DFT results

crystal	space group	functional	bulk modulus [GPa]
VW₄Ge₂Si	I4/mcm, tetragonal	r2SCAN	263
Se₂S₆	Fddd, orthorhombic	r2SCAN+rVV10	12
LuTiN₂	R3̄m, rhombohedral	r2SCAN	235
Th₂Pd₆B	Fm3̄m, cubic	r2SCAN	144
Gd16Ti15O45(BO3)	P1	r2SCAN+U	173
Ag₄AlTe₂I₃	I4̄m2, tetragonal	r2SCAN+rVV10	39
ScNi₄Zn	F4̄3m, cubic	r2SCAN	168
Re3InAs5Te	Fmm2	r2SCAN+rVV10	162